MoCrN$_2$ [R3m]; r²SCAN; magnetization M 0.0 μB per atom
AlCr$_2$TaC$_2$ [P6$_3$/mmc]; PBEsol (remark: the magnetic order is undecided); magnetization M 0.0 μB per atom
delafossite AgScO2 [R-3m]; r²SCAN; cell volume per atom 14 Å3/atom
PdNiBa$_2$O$_5$ [Pmma]; r²SCAN+U; magnetization M 0.0 μB per atom
ScBa$_4$Li$_4$B$_{30}$ [P4/m]; r²SCAN; density 3.95 g/cm3; decomposition energy ΔE$_d$ (compound minus competing phases) 111 meV per atom; cohesive energy 5.61 eV/atom; total DOS at the Fermi energy 0.08 per eV per atom
Ga$_2$Rh$_2$Na$_2$B [I4/mmm]; r²SCAN; enthalpy of formation -0.3 eV/atom
Cs$_2$Te (dicesium telluride) [Fm$\bar{3}$m]; r²SCAN+rVV10, Reuss's bound at 300 K; bulk modulus (Reuss bound) at 300 K calculated with r²SCAN 10.9 GPa
PbTcNa$_2$ [P$\bar{6}$m2]; r²SCAN (remark: the magnetic order is undecided); magnetization M 0.0 μB per atom
Y$_2$GeAs$_2$ [P3m1]; r²SCAN; theoretical E$_g$ 0.0 eV
WLiSbO$_6$ [Pbcn]; HSE06; magnetization M 0.0 μB per atom
Os2TaIn [Fm-3m, no. 225]; r²SCAN; theoretical E$_g$ 0.0 eV
RuAlO$_3$ [I4/mmm]; r²SCAN; magnetization M 0.0 μB per atom
SnGa$_2$ZnN$_4$ [Pc]; r²SCAN; enthalpy of formation -0.4 eV/atom
ordered Mg$_{0.25}$Zn$_{0.75}$S [R$\bar{3}$]; r²SCAN; enthalpy of formation -1.0 eV/atom
Co$_7$Sm$_5$BH$_9$ [P4/nmm]; r²SCAN; density 7.23 g/cm3; decomposition energy ΔE$_d$ (compound minus competing phases) 36 meV per atom; total DOS at the Fermi energy 0.49 per eV per atom
Cs24Al2Si2Sb6P6Te [P-3]; r²SCAN; enthalpy of formation -0.6 eV/atom
BaMg3Cd2Bi4 [P-3m1]; r²SCAN+rVV10; enthalpy of formation -0.4 eV/atom
ScNiF$_7$ [Imma]; derived from VASP (r²SCAN) and from the RPA on formation and cohesion (on r²SCAN's orbitals); RPA–DFT formation energy discrepancy 0.21 eV/atom
W$_2$ScFeO$_6$F$_6$ [R3]; r²SCAN+U+rVV10; enthalpy of formation -2.8 eV/atom
KCl$_4$F$_5$ [I4/m]; r²SCAN; enthalpy of formation -1.0 eV/atom
α-quartz silicon(IV) oxide, (10$\bar{1}$1) slab; r²SCAN; valence band maximum below the vacuum level 8.3 eV [experimental value: SiO2 (amorphous): ionisation energy = 9.4 eV]
Be$_2$Cu$_2$GeO$_5$ [Ibam]; r²SCAN; magnetization M 0.0 μB per atom
Pd$_5$CoSi$_2$ [P$\bar{1}$]; r²SCAN (remark: the magnetic order is undecided); max. atomic moment 1.69 μ_B; μ_0M_s 0.17 T; abs((N_↑ − N_↓)/(N_↑ + N_↓)) at E$_F$ 16 %; E(lowest non-FM order) − E(FM) 3 meV per magnetic atom
AlNa$_5$S$_4$ [Pmc2$_1$], no spin; r²SCAN+rVV10; density 2.04 g/cm3; cohesive energy 3.51 eV/atom
FeCuTmSrO$_5$ [P4mm]; r²SCAN+U; enthalpy of formation -2.5 eV/atom
FeNi$_2$SbO$_6$ [R3]; r²SCAN+U; modulus of elasticity in shear 93 GPa; Young's modulus 241 GPa
Fe4Ni2Pt [P4/mmm]; r²SCAN; magnetization M 1.9 μB per atom
LiMnBi [P4/nmm]; r²SCAN; max. atomic moment 4.16 μ_B; μ_0M_s 0.00 T
AuGaSe2 [C2]; r²SCAN; modulus of elasticity in shear 19 GPa; Young's modulus 48 GPa
K3Au3Bi2 [R-3m]; r²SCAN+rVV10; theoretical E$_g$ 1.0 eV
ZrNbWN5 [Cmc21]; r²SCAN; enthalpy of formation -1.0 eV/atom
InOsRe$_2$Ta$_2$ [P$\bar{3}$m1]; r²SCAN; compression modulus 269 GPa